Simulation summary

HSE06 ΔSCF run on non-crystalline Al2O3 layer over a non-crystalline InGa3Zn2O8 underlayer, Ga atom (bonded to 4 O at 1.85 to 1.93 Å; 2.3 Å from the defect's centre; 1.1 Å into the amorphous InGa3Zn2O8 from the interface) at an O vacancy with added 2 H (charge +4; 0.4 Å into the amorphous Al2O3 from the interface) in a stack (remark: atoms' shifts narrowly missed their lab check; one small model of the interface; includes a wider rearrangement of the stack; an unsure alignment; the passivant doesn't stay bonded at the defect) finished: Ga 2p BE shift (reference: mean peak position inside the amorphous InGa3Zn2O8, defect absent) = 1.12 eV
r2SCAN ΔSCF run on amorphous In-Ga-Zn-O (In:Ga:Zn = 4:2:3), Ga atom (with a share of the trapped electrons; neighbours O at 1.84, 1.91 and 2.11 Å; nearest metal Zn at 2.46 Å; 1.49 Å from the defect) at an O vacancy with one H 2.2 Å away (charge -1; as H on metal; the missing O was bonded to 1 In, 1 Ga and 2 Zn; the metals nearest to the vacant site are Zn at 1.4 Å, Ga at 1.5 Å, Zn at 2.0 Å, In at 2.4 Å and Zn at 3.4 Å) (remark: not checked against measurements; a learned potential made the glass; it may ionize in a larger cell; metals trap two of the electrons, and in HSE06 such forms are almost never as stable as charge +1; without the cell's charged background, about 0.2 eV higher per unit of positive charge) finished: ΔBE(Ga 2p) relative to the Ga mean in the defect-free film = -0.58 eV
r2SCAN ΔSCF run on amorphous Ga-Zn-O with Ga:Zn = 5:1, Ga atom (neighbours O at 1.83, 1.84, 1.85 and 1.88 Å; nearest metal Ga at 2.96 Å; 2.44 Å from the defect) at interstitial H (charge +1; as a hydroxyl; nearest metals Ga at 2.4 Å, Ga at 2.4 Å, Ga at 2.8 Å, Zn at 2.9 Å and Ga at 3.0 Å) (remark: not checked against measurements; a learned potential made the glass; without the cell's charged background, about 0.2 eV higher per unit of positive charge) finished: ΔBE(Ga 2p) relative to the Ga mean in the defect-free film = 0.56 eV
r2SCAN ΔSCF run on amorphous Ga-Zn oxide (Ga:Zn = 1:2), Ga atom (with a share of the trapped electrons; neighbours O at 1.88, 1.95 and 1.97 Å; nearest metal Zn at 2.40 Å; 5.83 Å from the defect) at interstitial H (charge -1; as a hydroxyl; nearest metals Zn at 2.2 Å, Zn at 2.4 Å, Zn at 2.5 Å, Zn at 2.6 Å and Zn at 2.7 Å) (remark: not checked against measurements; a learned potential made the glass; metals trap two of the electrons, and in HSE06 such forms are almost never as stable as charge +1; includes a lasting rearrangement of the glass; without the cell's charged background, about 0.2 eV higher per unit of positive charge) finished: ΔBE(Ga 2p) relative to the Ga mean in the defect-free film = -0.51 eV